## Na2SrCdF6 (P21/c)
r2SCAN + spin-orbit coupling results
magnitude of the valence-band spin splitting: 0.00 meV
valence-band spin-splitting constant: 0.00 eV Å
conduction-band spin splitting: 0.00 meV
conduction band spin splitting parameter α_c: 0.00 eV Å

## TiPt12Sn3 (P4/mmm)
DFT (r2SCAN) results
Ti 3d partial density of states at the Fermi level per eV per Ti atom: 0.074
Pt 5d partial density of states at the Fermi level per eV per Pt atom: 0.36
Sn 5s partial density of states at the Fermi level per eV per Sn atom: 0.001
Sn 5p partial density of states at the Fermi level per eV per Sn atom: 0.086

## SrRhCu (Imma, no. 74)
DFT (r2SCAN) results
perceptual lightness L*: 80
CIELAB a* (+ red, − green): -3
CIE 1976 b* coordinate: 5
C* value in CIELAB color space: 5

## Sr2LaInN (P4/mmm)
r2SCAN+rVV10 results
mean Bader charge on strontium atoms: 1.29 e
mean Bader charge on lanthanum atoms: 1.41 e
mean Bader charge on indium atoms: -2.08 e
mean Bader charge on nitrogen atoms: -1.92 e

## Y2NiN2 (I4/mmm, no. 139)
DFT (r2SCAN) results
bulk elastic modulus: 153 GPa

## PbLaAgTe3 (P2_1/m, no. 11)
r2SCAN+rVV10 results
ΔH_f: -0.95 eV per atom

## scandium(III) selenide (P-31c, no. 163)
DFT (r2SCAN) results
splitting of the top two valence bands: 0.00 eV

## Co8Ni (I4/mmm, no. 139)
DFT (r2SCAN) results
ΔH_f: 0.01 eV per atom

## Y3Ni7Pd2 (R-3m, no. 166)
DFT (r2SCAN) results
Y 4d partial density of states at the Fermi level per eV per Y atom: 0.53
Ni 3d partial density of states at the Fermi level per eV per Ni atom: 0.87
Pd 4d partial density of states at the Fermi level per eV per Pd atom: 0.26

## Fe3Ir4 (I4/mmm, no. 139)
DFT (r2SCAN) results
mean Bader basin volume V_Bader of Fe: 10.0 Å3
mean Bader basin volume V_Bader of Ir: 15.9 Å3

## VMo3Cr4 (Pmmm)
r2SCAN + spin-orbit coupling results
orbital magnetic moment of vanadium with spins along c: -0.020 Bohr magnetons
orbital moment μ_L of V for spins parallel to the a axis: -0.020 Bohr magnetons

## Cu15ZnAl4 (P4/mmm, no. 123)
DFT (r2SCAN) results
C_abs/V of a small sphere in water (400–700 nm): 25 μm²/μm³
C_abs/V of a small sphere in water (700–1350 nm): 0.76 μm²/μm³